Computed values

Crystal  Space group  Case  Theory  Remark  Result
K3Na6As2P  No. 71  +3% biaxial (010) strain at constant perpendicular cell length  r2SCAN  without LO-TO splitting  highest Γ-point phonon frequency 198 cm^-1
InScAl3N5  No. 160  -  LDA  -  calculated direct gap Eg,dir 1.681 eV
ScInCdAl  No. 47  -  r2SCAN  without LO-TO splitting  highest Γ-point phonon frequency 257 cm^-1
MoSbAs  No. 12  -  PBEsol  -  elastic-constant Debye temperature TD 343.3 K